Simulation summary

At the rVV10 level, Ge3Si (space group No. 51) (biaxially strained by +3% in the (010) plane, cell otherwise fixed) shows a min. optical phonon freq. at Γ (imag. as negative) of 66.82 cm⁻¹.
At the PET-OMAD-S (machine-learned potential) level, AuSr3N (space group No. 221) shows a min. optical phonon freq. at Γ (imag. as negative) of 38.51 cm⁻¹.
At the BEEF-vdW level, GaKSi (space group No. 194) shows a min. optical phonon freq. at Γ (imag. as negative) of 28.31 cm⁻¹.
At the BEEF-vdW level, CdMgNa2As2 (space group No. 115) shows a min. optical phonon freq. at Γ (imag. as negative) of -119.2 cm⁻¹.